Calculated properties

Q: What does r²SCAN give for Ca3ZnO (No. 166)?
A: The density of states within about 0.4 eV of the Fermi level is 0.548 states/eV per atom.

Task: estimate the GGA-PBEsol result for Mg3ZnC4N8 (No. 5).
Answer: volume 14 Å³ per atom